When Au2Zn3 in Cmcm, no. 63 (wavelength: 633, thickness: 10) is calculated with r2SCAN+rVV10, from the optical spectrum, the plasma frequency ω_p of the free electrons is 7.81 eV.

We ran r²SCAN on Bi2Cu3PdO7 in P2/m and found that its mean atomic volume is 12.9 A^3/atom.

When Li2Ag4PbBr8 in P-3m1, no. 164 is calculated with r2SCAN+rVV10, the E_form is -0.87 eV/atom.

When La3InPo6 in Cmc21, no. 36 (temperature: 900, bands: hse06, carriers: holes, doping: 19) is calculated with AMSET without the carriers' screening of phonons (r2SCAN's bands fitted to HSE06's, with spin-orbit coupling), the AMSET thermopower at 900 K for 10¹⁹ cm⁻³ hole doping is 331 μV/K, the AMSET power factor S²σ at optimal hole doping at 900 K is 7.2 μW/(cm K²), the maximum p-type power factor along the best axis at 900 K from AMSET is 10.8 μW/(cm K²), the best-to-worst-axis S²σ ratio at 900 K from AMSET, at the hole concentration that maximises the best-axis S²σ is 2.1 and the peak p-type ZT at 900 K with an assumed lattice thermal conductivity is 0.51.

When YBeTaO5 in C2/c, no. 15 is calculated with r2SCANh, the mean atomic volume is 11.3 A^3/atom.

When the (001) face of SnGeTe2 in P21/m, no. 11 is calculated with r²SCAN, the valence band maximum below the vacuum level is 4.44 eV.

We ran HSE06 on Li5AgIn4Al2Te12 in C2 and found that its theoretical band gap is 2.28 eV.

We ran HSE06+D3 on monoclinic indium(II) selenide in C2/m, no. 12 and found that its magnetization M is 0.00 Bohr magnetons per atom.

When Tl2CuCdScTe4 in C2/m, no. 12 is calculated with r²SCAN, the theoretical band gap is 0.92 eV.

We ran HSE06 on Hf2Ru3Sb2 in R3m, no. 160 and found that its theoretical E_g^dir is 1.18 eV.

We ran GGA-PBEsol on the (331) surface of TiCoRuAl in F-43m (no spin) and found that its surface energy is 3.00 J m-2.

We ran r2SCAN+rVV10 on Ga6GeAs4Se5 in C2, no. 5 and found that its incompressibility is 44 GPa.